First-principles data

crystal, case, functional, remark, Arrhenius activation energy of the surface reaction starting from the adsorbed state at 250 °C [eV], log10 of the forward rate constant from the adsorbed state (s⁻¹) at 250 °C, "log kb (base 10, backward reaction, s⁻¹) at 250 °C", log10 of the reactive uptake coefficient at 250 °C
amorphous SiO2 with 4.1 OH per nm², "reaction O-H* + Ru(dmpd)2 → O-Ru(dmpd)* + Hdmpd (Ru(dmpd)2 = bis(2,4-dimethylpentadienyl)ruthenium) at a full inhibitor layer of acetic acid (bound by AcOH + OH* → C2H3O2* + H2O; 3.4 per nm²), 1.45 nm² cell, gas at 10 Pa", transition-state theory on ωB97M-V//r2SCAN+rVV10, "not checked against measurements; from a constrained structure, not a true saddle; one patch of a glass that a learned potential made; the slab has a lower form; with estimated vibrations", 1.45, -0.4, 9.4, -12.1